First-principles data

compound	symmetry	case	functional	remark	result
CuGa₃TeS₄	P1, No. 1	-	DFT (r2SCAN)	-	density 4.41 g/cm³; energy above competing phases 37 meV/atom; cohesive energy 3.60 eV/atom
VS	C2/m, No. 12	-	r2SCAN+rVV10	-	shear modulus 66 GPa; Young's modulus 163 GPa
Cd₂TiTe₄(101)	I-4, No. 82	-	r2SCAN+rVV10	may be polar	surface energy 0.39 J/m²
Cd(OH)Cl	P63mc	(10-10) surface, atoms: as cut	r2SCAN+rVV10	-	semilocal ionisation energy 7.88 eV; semilocal electron affinity 4.79 eV
B2S2O9	C2	-	r2SCAN+rVV10	-	formation energy -1.78 eV per atom
ordered Mg₀.₂₅Zn₁.₇₅GeO₄	P2, No. 3	-	DFT (r2SCAN)	-	formation energy -1.86 eV per atom
Rb₂CdO₂	P2/c, No. 13	-	DFT (r2SCAN)	-	density 4.49 g/cm³; cohesive energy 2.84 eV/atom
Na9Ni5Sn5O19	P1	-	r2SCAN+U	-	largest atomic moment 1.70 μB; magnetisation 0.00 T; lead of parallel spins over the best other order -1 meV per magnetic atom